According to PBEsol + Boltzmann transport with a constant relaxation time, TiFe in #221 (geometry optimized at the r²SCAN level) (remark: the same calculation in r2SCAN missed its lab check on Hall coefficients for a constant mean free path) has a 295 K ordinary Hall coeff. (low field, − for electrons, + for holes) of 5.50 ×10⁻¹⁰ m³/C.
At the r2SCAN+SOC + Boltzmann transport with a constant mean free path level, CaPt$_2$ in #194 (geometry optimized at the r²SCAN level) (remark: the same calculation in r2SCAN missed its lab check; a component's sign depends on the scattering that is assumed) shows an ordinary low-field Hall coefficient R$_H$ for B ∥ a at 295 K (negative for electrons) of -8.51 ×10⁻¹⁰ m³/C, a R$_H$ (ordinary, B → 0, B ∥ c, T = 295 K, negative if electron-like) of -3.96 ×10⁻¹⁰ m³/C and a directional mean of the ordinary Hall coefficient for ω$_{cτ}$ ≪ 1 at 295 K (R$_H$ < 0 for electrons) of -6.99 ×10⁻¹⁰ m³/C.
According to r2SCAN+SOC + Boltzmann transport with a constant mean free path, Heusler Ni$_2$TiGa (geometry optimized at the r²SCAN level) (remark: the same calculation in r2SCAN missed its lab check; the lattice has imaginary phonons at 295 K in one or more functionals; the mean Hall coefficient's sign depends on the scattering that is assumed) has a 295 K ordinary Hall coeff. (low field, − for electrons, + for holes) of -0.156 ×10⁻¹⁰ m³/C.
According to HSE06 + Boltzmann transport with a constant relaxation time, HfMoSi in #62 (r2SCAN-relaxed structure, b < a < c) (remark: the same calculation in r2SCAN missed its lab check on Hall coefficients for a constant mean free path; a component's sign depends on the scattering that is assumed) has an ordinary low-field Hall coefficient R$_H$ for B ∥ a at 295 K (negative for electrons) of -1.19 ×10⁻¹⁰ m³/C, an ordinary R$_H$ (B ∥ b, B → 0, 295 K) of -8.26 ×10⁻¹⁰ m³/C, a R$_H$ (ordinary, B → 0, B ∥ c, T = 295 K, negative if electron-like) of 5.83 ×10⁻¹⁰ m³/C and a directional mean of the ordinary Hall coefficient for ω$_{cτ}$ ≪ 1 at 295 K (R$_H$ < 0 for electrons) of -1.21 ×10⁻¹⁰ m³/C.
At the HSE06 + Boltzmann transport with a constant mean free path level, Pt$_5$TlSi in #123 (geometry optimized at the r²SCAN level) (remark: the same calculation in r2SCAN missed its lab check) shows an ordinary low-field Hall coefficient R$_H$ for B ∥ a at 295 K (negative for electrons) of 5.19 ×10⁻¹⁰ m³/C, a R$_H$ (ordinary, B → 0, B ∥ c, T = 295 K, negative if electron-like) of 2.60 ×10⁻¹⁰ m³/C and a directional mean of the ordinary Hall coefficient for ω$_{cτ}$ ≪ 1 at 295 K (R$_H$ < 0 for electrons) of 4.33 ×10⁻¹⁰ m³/C.
At the r2SCAN + Boltzmann transport with a constant mean free path level, Mo5SiB2 in I4/mcm (r2SCAN structure) (remark: this method missed its lab check; the bands' parts of the mean Hall coefficient nearly cancel, so unequal scattering could change even its sign) shows an ordinary low-field Hall coefficient R$_H$ for B ∥ a at 295 K (negative for electrons) of -0.385 ×10⁻¹⁰ m³/C, a R$_H$ (ordinary, B → 0, B ∥ c, T = 295 K, negative if electron-like) of -0.653 ×10⁻¹⁰ m³/C and a directional mean of the ordinary Hall coefficient for ω$_{cτ}$ ≪ 1 at 295 K (R$_H$ < 0 for electrons) of -0.474 ×10⁻¹⁰ m³/C.
According to HSE06 + Boltzmann transport with a constant relaxation time, D019 WIr$_3$ in #194 (geometry optimized at the r²SCAN level) (remark: the same calculation in r2SCAN missed its lab check on Hall coefficients for a constant mean free path; a component's sign depends on the scattering that is assumed) has an ordinary low-field Hall coefficient R$_H$ for B ∥ a at 295 K (negative for electrons) of 0.208 ×10⁻¹⁰ m³/C, a R$_H$ (ordinary, B → 0, B ∥ c, T = 295 K, negative if electron-like) of 4.41 ×10⁻¹⁰ m³/C and a directional mean of the ordinary Hall coefficient for ω$_{cτ}$ ≪ 1 at 295 K (R$_H$ < 0 for electrons) of 1.61 ×10⁻¹⁰ m³/C.
At the r2SCAN+SOC + Boltzmann transport with a constant relaxation time level, skutterudite LaPt$_4$Ge$_{12}$ (geometry optimized at the r²SCAN level) (remark: the same calculation in r2SCAN missed its lab check on Hall coefficients for a constant mean free path) shows a 295 K ordinary Hall coeff. (low field, − for electrons, + for holes) of -1.04 ×10⁻¹⁰ m³/C.
At the LAK + Boltzmann transport with a constant mean free path level, auricupride (Cu$_3$Au) (geometry optimized at the r²SCAN level) (remark: the same calculation in r2SCAN missed its lab check; the mean Hall coefficient's sign depends on the scattering that is assumed) shows a 295 K ordinary Hall coeff. (low field, − for electrons, + for holes) of -0.057 ×10⁻¹⁰ m³/C.
According to LAK + Boltzmann transport with a constant relaxation time, Pt$_5$TlAs in #123 (geometry optimized at the r²SCAN level) (remark: the same calculation in r2SCAN missed its lab check on Hall coefficients for a constant mean free path; a component's sign depends on the scattering that is assumed) has an ordinary low-field Hall coefficient R$_H$ for B ∥ a at 295 K (negative for electrons) of 8.84 ×10⁻¹⁰ m³/C, a R$_H$ (ordinary, B → 0, B ∥ c, T = 295 K, negative if electron-like) of 8.60 ×10⁻¹⁰ m³/C and a directional mean of the ordinary Hall coefficient for ω$_{cτ}$ ≪ 1 at 295 K (R$_H$ < 0 for electrons) of 8.76 ×10⁻¹⁰ m³/C.
At the HSE06 + Boltzmann transport with a constant mean free path level, A15 Zr3Au in Pm-3n (r2SCAN structure) (remark: the same calculation in r2SCAN missed its lab check; the mean Hall coefficient's sign depends on the scattering that is assumed) shows a 295 K ordinary Hall coeff. (low field, − for electrons, + for holes) of 0.887 ×10⁻¹⁰ m³/C.
According to r2SCAN + Boltzmann transport with a constant mean free path, HfRhSi in #62 (r2SCAN-relaxed structure, b < a < c) (remark: this method missed its lab check; a component's sign depends on the scattering that is assumed; the bands' parts of the mean Hall coefficient nearly cancel, so unequal scattering could change even its sign) has an ordinary low-field Hall coefficient R$_H$ for B ∥ a at 295 K (negative for electrons) of -0.924 ×10⁻¹⁰ m³/C, an ordinary R$_H$ (B ∥ b, B → 0, 295 K) of 2.12 ×10⁻¹⁰ m³/C, a R$_H$ (ordinary, B → 0, B ∥ c, T = 295 K, negative if electron-like) of 0.979 ×10⁻¹⁰ m³/C and a directional mean of the ordinary Hall coefficient for ω$_{cτ}$ ≪ 1 at 295 K (R$_H$ < 0 for electrons) of 0.724 ×10⁻¹⁰ m³/C.